DFT results

crystal & system & theory & remark & number of contacts per unit area between film Mg and electrode W atoms [per nm²] & d_min(Mg_film–W_electrode) [Å] & average Mg(film)–W(electrode) contact distance [Å] \\
\hline
a shorted capacitor of wurtzite Zn0.67Mg0.33O (0001) between W(110) electrodes & 8 cation planes thick, ordered alloy with zigzag chains of the rarer cation, bcc W strained to fit the film, single domain, at the interface that the polarization points toward & r2SCAN+rVV10 & not checked against measurements; the electrode is strained by up to 5.7%; an interface reacted; the film reconstructed here & 9.8 & 2.96 & 3.34 \\